Computed values

[r2SCAN ΔSCF] monoclinic hafnia, indium–vacancy complex (In_{Hf}–V_{O}), charge +1, on the O site with 3 Hf at 2.04 to 2.14 Å, atom: O with 2 Hf at 2.00 to 2.11 Å and 1 In at 2.15 Å, 2.2 Å from the defect (remark: such values missed their lab check): O 1s XPS chemical shift vs. the equivalent site in the defect-free crystal = 0.30 eV, ΔE_B(O 1s) relative to the perfect-crystal O site average = 0.05 eV, initial-state contribution to the O 1s core-level shift relative to the same site in the perfect crystal = 0.47 eV, screening contribution to the O 1s binding-energy shift with respect to the corresponding site in the pristine crystal = -0.17 eV
[r2SCAN ΔSCF on HSE06 geometries] HfO2/SiO2 on Si(001), O atom (bonded to 2 Si at 1.63 to 1.64 Å with an angle of 136°; 2.5 Å from the defect's centre; 0.6 Å into the amorphous SiO2 from the Si/SiO2 interface at the channel's upper face) at interstitial H (charge +1; 1.3 Å into the amorphous SiO2 from the Si/SiO2 interface at the channel's upper face) in a stack (remark: atoms' shifts narrowly missed their lab check; one small model of the interface; not converged with the cell's size): O 1s core-level shift relative to the mean binding energy inside the defect-free amorphous SiO2 on the channel's upper face = -0.50 eV
[HSE06 ΔSCF on r2SCAN geometries] InGaZnO4 with an amorphous structure, O atom (neighbours Ga at 1.86 Å (which has 4 O), Ga at 1.90 Å (4 O), Ga at 2.00 Å (5 O)), defect-free, quenched sample 4 (remark: not checked against measurements; a learned potential made the glass): core-electron binding energy shift ΔCEBE of O 1s from the O mean in the defect-free film = 0.60 eV
[RPBE ΔSCF on r2SCAN+rVV10 geometries] Mo(110)-(2×1)-O (θ = 1/2, 3-fold hollow sites), O atom (bonded to H and S; donating an H bond to O) of intact adsorbed MeSO3H, coverage 0.89 per nm² (remark: not checked against measurements; at best metastable, as a reacted form is lower): core-level O 1s binding-energy shift (relative to O bonded to H and S in gaseous MeSO3H, after adding the adsorbate-free surface's work function) = -2.05 eV
[HSE06 ΔSCF on r2SCAN geometries] amorphous oxide with a metal composition of In:Ga:Zn = 2:2:1, O atom (of a hydroxyl; neighbours Ga at 1.89 Å (which has 4 O), Zn at 2.15 Å (5 O); H at 0.967 Å; 0.97 Å from the defect) at interstitial H (charge +1; as a hydroxyl; nearest metals Ga at 2.3 Å, Zn at 2.6 Å, Ga at 2.9 Å, In at 3.1 Å and Ga at 3.2 Å) (remark: a learned potential made the glass; includes a lasting rearrangement of the glass; without the cell's charged background, about 0.2 eV higher per unit of positive charge): core-electron binding energy shift ΔCEBE of O 1s from the O mean in the defect-free film = 1.75 eV
[HSE06 ΔSCF] In2O3(001) (bixbyite, Ia-3) with an amorphous Al2O3 overlayer, O atom (bonded to 2 Al at 1.77 to 1.90 Å and 1 In at 2.11 Å; 1.6 Å from the defect's centre; 0.7 Å into the amorphous Al2O3 from the interface) at an O vacancy (charge +2; 1.2 Å into the amorphous Al2O3 from the interface) in a stack (remark: atoms' shifts narrowly missed their lab check; one small model of the interface): ΔE_B(O 1s) relative to the same atom in the defect-free system = 1.33 eV
[r2SCAN ΔSCF] diamond cubic Si (Fd-3m), interstitial Li next to interstitial O, charge +1, atom: O with 2 Si at 1.65 Å and 1 Li at 1.87 Å, part of the defect (remark: such values missed their lab check; one k-point can split like atoms by about 0.3 eV): O 1s core-level binding energy shift relative to interstitial O in charge state 0 = 0.83 eV, initial-state component of the O 1s XPS chemical shift, referenced to the oxygen interstitial in the 0 charge state = 0.84 eV, final-state contribution to the O 1s core-level shift relative to interstitial O in charge state 0 = -0.01 eV
[PBEsol ΔSCF on r2SCAN+rVV10 geometries] dried a-SiO2 slab with a free OH coverage of 1.4 nm⁻² and strained Si exposed at the surface, O atom (in CH3O3S; bonded to S; one of 2 alike) of reacted MeSO3H (split into CH3O3S (on Si) and H (on O)), coverage 0.69 per nm² (remark: not checked against measurements; one small patch, and a learned potential made the glass; the surface is metastable, as it has a lower form; other products may be lower): O 1s binding energy shift relative to O bonded to S in gas-phase methanesulfonic acid = -0.24 eV
[HSE06 ΔSCF] orthorhombic HfO2(100) on amorphous SiO2, O atom (bonded to 2 Si at 1.60 to 1.61 Å with an angle of 151°; 5.5 Å from the defect's centre; 3.6 Å into the amorphous SiO2 from the interface) at interstitial O (charge 0; 6.2 Å into the amorphous SiO2 from the interface) in a stack (remark: atoms' shifts narrowly missed their lab check; one small model of the interface; includes this model's interface dipole): core-level O 1s binding-energy shift (relative to the mean line inside the orthorhombic HfO2 without the defect) = 1.90 eV
[PBEsol ΔSCF on HSE06 geometries] a-HfO2/a-InGa3Zn2O8 stack, O atom (bonded to 1 Ga at 1.82 Å and 2 Zn at 1.84 to 1.94 Å; 1.3 Å into the amorphous InGa3Zn2O8 from the interface) in a stack (remark: atoms' shifts narrowly missed their lab check; one small model of the interface): O 1s binding energy shift relative to the average inside the amorphous InGa3Zn2O8 = -0.88 eV, initial-state (IS) term of the O 1s core-level shift (CLS) with the mean line inside the amorphous InGa3Zn2O8 taken as zero = -1.02 eV, final-state contribution to the O 1s core-level shift relative to the mean line inside the amorphous InGa3Zn2O8 = 0.14 eV
[HSE06 ΔSCF on r2SCAN geometries] amorphous In-Ga-Zn oxide (In:Ga:Zn = 2:1:1), O atom (neighbours Ga at 1.92 Å (which has 6 O), In at 2.01 Å (5 O), In at 2.06 Å (4 O); 3.33 Å from the defect) at an O vacancy holding one H (charge -1; as H on metal; the missing O was bonded to 3 In and 1 Zn; nearest metals Zn at 1.9 Å, In at 2.2 Å, In at 2.2 Å, In at 2.8 Å and Zn at 3.5 Å) (remark: not checked against measurements; a learned potential made the glass; it may ionize in a larger cell; metals trap two of the electrons, and in HSE06 such forms are almost never as stable as charge +1; without the cell's charged background, about 0.2 eV higher per unit of positive charge): core-electron binding energy shift ΔCEBE of O 1s from the O mean in the defect-free film = -0.09 eV
[HSE06 ΔSCF on r2SCAN geometries] amorphous oxide with a metal composition of In:Ga:Zn = 10:1:1, O atom (neighbours Ga at 1.88 Å (which has 3 O), In at 2.10 Å (5 O), In at 2.14 Å (5 O); 2.59 Å from the defect) at an O vacancy holding one H (charge -1; as H on metal; the missing O was bonded to 3 In; nearest metals Ga at 1.6 Å, In at 2.1 Å, In at 2.1 Å, In at 2.2 Å and In at 3.9 Å) (remark: not checked against measurements; a learned potential made the glass; it may ionize in a larger cell; metals trap two of the electrons, and in HSE06 such forms are almost never as stable as charge +1; without the cell's charged background, about 0.2 eV higher per unit of positive charge): core-electron binding energy shift ΔCEBE of O 1s from the O mean in the defect-free film = -0.42 eV
[HSE06 ΔSCF on r2SCAN geometries] amorphous oxide with a metal composition of In:Ga:Zn = 5:1:6, hydroxyl's O at an O vacancy holding two H (charge +2) (remark: a learned potential made the glass; without the cell's charged background, about 0.2 eV higher per unit of positive charge; some sites include a lasting rearrangement of the glass): average O 1s chemical shift from the mean oxygen binding energy in the defect-free film (4 sites) = 1.40 eV, shift in O 1s core-electron binding energy (ΔCEBE) from the O average of the film without defects, minimum of 4 sites = 0.88 eV, XPS binding-energy shift of O 1s from the oxygen average in the defect-free film (highest value among 4 sites) = 1.75 eV
[LAK ΔSCF on r2SCAN geometries] amorphous In2O3, O atom (neighbours In at 2.11 Å (which has 5 O), In at 2.12 Å (6 O), In at 2.13 Å (6 O), In at 2.34 Å (6 O)), defect-free, quenched sample 3 (remark: not checked against measurements; a learned potential made the glass): core-electron binding energy shift ΔCEBE of O 1s from the O mean in the defect-free film = 0.43 eV
[r2SCAN ΔSCF] amorphous oxide with a metal composition of In:Ga:Zn = 2:1:2, O atom (neighbours Ga at 1.89 Å (which has 5 O), Zn at 1.94 Å (4 O), Zn at 1.94 Å (4 O); 3.45 Å from the defect) at interstitial H (charge -1; as H on metal; nearest metals Zn at 1.6 Å, In at 2.1 Å, Zn at 2.5 Å, Ga at 2.5 Å and Zn at 3.2 Å) (remark: not checked against measurements; a learned potential made the glass; usually not the lowest form at this charge; includes a lasting rearrangement of the glass; without the cell's charged background, about 0.2 eV higher per unit of positive charge): core-electron binding energy shift ΔCEBE of O 1s from the O mean in the defect-free film = -0.18 eV
[r2SCAN ΔSCF on HSE06 geometries] a-Al2O3/a-InGaZn4O7 stack, O atom (bonded to 1 Al at 1.84 Å, 1 Zn at 2.04 Å and 2 In at 2.23 to 2.49 Å; 3.9 Å from the defect's centre; 0.2 Å into the amorphous InGaZn4O7 from the interface) at an O vacancy with added 2 F (charge 0; 0.9 Å into the amorphous Al2O3 from the interface) in a stack (remark: atoms' shifts narrowly missed their lab check; one small model of the interface): ΔE_B(O 1s) relative to the same atom in the defect-free system = 0.19 eV
[PBEsol ΔSCF on HSE06 geometries] a-Al2O3/a-SiO2 stack, O atom (bonded to 1 Si at 1.59 Å and 1 Al at 1.71 Å with an angle of 119°; 2.7 Å from the defect's centre; 0.4 Å into the amorphous SiO2 from the interface) at an O vacancy (charge +2; 1.2 Å into the amorphous Al2O3 from the interface) in a stack (remark: atoms' shifts narrowly missed their lab check; one small model of the interface; includes a wider rearrangement of the stack): ΔE_B(O 1s) relative to the same atom in the defect-free system = 0.36 eV, O 1s binding-energy shift excluding final-state screening, vs. the same atom with no defect = 0.17 eV, final-state (screening) contribution to the O 1s binding energy shift relative to the same atom in the defect-free structure = 0.19 eV
[HSE06 ΔSCF on r2SCAN geometries] Cu2O (Pn-3m), Mg on Cu's site, charge +1, atom: O with 3 Cu at 1.85 to 1.87 Å and 1 Mg at 1.94 Å, 1.6 Å from the defect (remark: such values missed their lab check): change in oxygen 1s binding energy from its perfect-crystal value = 0.20 eV
[LAK ΔSCF on r2SCAN geometries] non-crystalline In-Zn oxide of metal composition In:Zn = 1:1, O atom (neighbours Zn at 1.94 Å (which has 4 O), Zn at 1.97 Å (4 O), In at 2.13 Å (6 O); 2.43 Å from the defect) at an O vacancy (charge +2; the missing O was bonded to 4 In; nearest metals In at 2.1 Å, In at 2.3 Å, In at 2.3 Å, In at 2.6 Å and Zn at 3.0 Å) (remark: not checked against measurements; a learned potential made the glass; without the cell's charged background, about 0.2 eV higher per unit of positive charge): core-electron binding energy shift ΔCEBE of O 1s from the O mean in the defect-free film = -0.65 eV
[r2SCAN ΔSCF on r2SCAN+rVV10 geometries] bare non-crystalline Al2O3, O atom (bonded to 2 H, and to Al of the surface; donating an H bond to O) of intact adsorbed H2O, coverage 0.90 per nm² (remark: not checked against measurements; one small patch, and a learned potential made the glass; at best metastable, as a reacted form is lower): oxygen 1s core-electron binding energy shift (ΔCEBE) from O bonded to 2 H in gaseous H2O = 0.15 eV, O 1s BE shift, initial-state part (reference: O bonded to 2 H in gas-phase H2O) = 2.04 eV, core-hole screening part of the O 1s CLS relative to O coordinated to 2 H in an isolated H2O molecule = -1.89 eV
[LAK ΔSCF on r2SCAN geometries] non-crystalline In-Ga oxide of metal composition In:Ga = 2:1, O atom (neighbours Ga at 1.91 Å (which has 5 O), In at 2.23 Å (6 O), In at 2.47 Å (6 O), In at 2.50 Å (6 O), In at 2.52 Å (5 O); 2.79 Å from the defect) at interstitial H (charge -1; as H on metal; nearest metals In at 1.8 Å, In at 2.2 Å, Ga at 2.3 Å, In at 2.6 Å and Ga at 3.5 Å) (remark: not checked against measurements; a learned potential made the glass; usually not the lowest form at this charge; without the cell's charged background, about 0.2 eV higher per unit of positive charge): core-electron binding energy shift ΔCEBE of O 1s from the O mean in the defect-free film = -0.24 eV
[LAK ΔSCF on r2SCAN geometries] amorphous oxide with a metal composition of In:Ga:Zn = 1:2:1, O atom (of a hydroxyl; neighbours Ga at 1.85 Å (which has 4 O), Zn at 1.95 Å (4 O); H at 1.008 Å; 1.01 Å from the defect) at interstitial H (charge -1; as a hydroxyl; nearest metals Zn at 2.4 Å, Ga at 2.5 Å, Zn at 2.6 Å, Ga at 2.7 Å and Zn at 2.7 Å) (remark: a learned potential made the glass; it may ionize in a larger cell; metals trap two of the electrons, and in HSE06 such forms are almost never as stable as charge +1; without the cell's charged background, about 0.2 eV higher per unit of positive charge): core-electron binding energy shift ΔCEBE of O 1s from the O mean in the defect-free film = 0.43 eV
[r2SCAN ΔSCF on HSE06 geometries] a-HfO2/a-In3GaZn2O8 stack, O atom (bonded to 3 Hf at 2.00 to 2.21 Å; 0.3 Å from the defect's centre; 4.3 Å into the amorphous HfO2 from the interface) at an O vacancy (charge +2; 4.4 Å into the amorphous HfO2 from the interface) in a stack (remark: atoms' shifts narrowly missed their lab check; one small model of the interface; includes a wider rearrangement of the stack; atoms move off their sites; the defect has rebonded away from its first site): ΔE_B(O 1s) relative to the same atom in the defect-free system = 0.52 eV
[RPBE ΔSCF on r2SCAN+rVV10 geometries] bare Cu(111) surface, O atom (in O3Ru; bonded to Ru, and to 3 Cu of the surface; one of 2 alike) of the adsorbed product of the step RuO4 → RuO3* + O*, coverage 1.14 per nm² (remark: not checked against measurements; the product may have lower forms): ΔBE(O 1s) vs. O bonded to Ru in RuO4(g) (adsorbate-free surface work function Φ added) = -4.69 eV
[r2SCAN ΔSCF on HSE06 geometries] SiO2-on-silicon system with (001) substrate orientation, O atom (bonded to 2 Si at 1.58 to 1.81 Å with an angle of 139°; 0.0 Å from the defect's centre; 4.0 Å into the amorphous SiO2 from the interface) at an O dangling bond (backed by one Si) (charge -1; 4.0 Å into the amorphous SiO2 from the interface) in a stack (remark: atoms' shifts narrowly missed their lab check; one small model of the interface): O 1s XPS peak shift toward higher binding energy from the average position inside the amorphous SiO2 before the defect is introduced = -2.62 eV
[PBEsol ΔSCF on r2SCAN+rVV10 geometries] uncovered, distorted (100) face of TaN in its cubic phase, O atom (bonded to H and C, and to Ta of the surface) of intact adsorbed MeOH, coverage 0.65 per nm² (remark: not checked against measurements; the thin slab distorts; the surface is metastable, as it has a lower form; the slab is probably too thin, so it may be 0.4 eV off): core-level O 1s binding-energy shift (relative to O bonded to H and C in gaseous MeOH, after adding the adsorbate-free surface's work function) = -1.19 eV
[r2SCAN ΔSCF on HSE06 geometries] Al2O3/GaN(0001), O atom (bonded to 3 Al at 1.71 to 1.93 Å; 3.0 Å from the defect's centre; 2.9 Å into the amorphous Al2O3 from the interface at the N face (000-1) of GaN) at interstitial H (charge -1; 5.0 Å into the amorphous Al2O3 from the interface at the N face (000-1) of GaN) in a stack (remark: atoms' shifts narrowly missed their lab check; one small model of the interface; the glass has partly ordered): ΔE_B(O 1s) relative to the same atom in the defect-free system = -0.28 eV
[PBEsol ΔSCF on r2SCAN geometries] sinoite (disilicon dinitride oxide), boron–hydrogen complex (B_{Si}–H_{i}), charge 0, atom: O with 1 H at 0.96 Å and 1 Si at 1.64 Å, 1.0 Å from the defect (remark: such values missed their lab check): change in oxygen 1s binding energy from its perfect-crystal value = 0.47 eV
[LAK ΔSCF on r2SCAN geometries] pair of Ru(0001) electrodes separated by amorphous HfO2, O atom (bonded to 4 Hf at 2.11 to 2.27 Å; 3.3 Å into the amorphous HfO2 from the electrode's outer plane) in a stack (remark: atoms' shifts narrowly missed their lab check; one small model of the interface; the stack has a lower, rebuilt form; the shift's zero is unsure by a few tenths of an eV): O 1s core-electron binding energy shift (ΔCEBE), zeroed at the mean for amorphous HfO2 lying 3 to 5.5 Å from the metal = 0.11 eV
[HSE06 ΔSCF on r2SCAN geometries] magnesia, sulfur dopant on an oxygen site (S_{O}), charge 0, atom: O with 6 Mg at 1.97 to 2.13 Å, 4.2 Å from the defect (remark: such values missed their lab check): change in oxygen 1s binding energy from its perfect-crystal value = 0.17 eV